DFT results

α-quartz SiO2 (P3221), carbon replacing silicon complexed with an interstitial copper atom, q = +2, S = 1/2, approximately C1 symmetry by DD-PBE0 on HSE06 geometries → net spin magnetization summed over all C sites 0.00 electrons, net spin magnetization summed over all Cu sites 0.83 electrons, net spin magnetization summed over all O sites 0.17 electrons, net spin magnetization summed over all Si sites 0.00 electrons
4H-SiC (P63mc), interstitial W, 4H polytype, charge +1, spin 1/2, about C3v symmetry by HSE06 hybrid DFT → net spin magnetization summed over all C sites 0.29 electrons, net spin magnetization summed over all Si sites 0.18 electrons, net spin magnetization summed over all W sites 0.53 electrons
beta-Si3N4, carbon replacing nitrogen complexed with carbon replacing silicon, q = 0, S = 1/2, 3-fold coordinated N site with a mean Si–N distance of 1.73 Å, approximate Cs symmetry by DD-PBE0 on HSE06 geometries → net spin magnetization summed over all C sites 0.74 electrons, net spin magnetization summed over all N sites 0.21 electrons, net spin magnetization summed over all Si sites 0.04 electrons
diamond cubic Si (Fd-3m), substitutional carbon complexed with an interstitial cobalt atom, q = 0, S = 1/2, approximately C_2v symmetry by PBEsol on HSE06 geometries → net spin magnetization summed over all C sites -0.01 electrons, net spin magnetization summed over all Co sites 0.70 electrons, net spin magnetization summed over all Si sites 0.30 electrons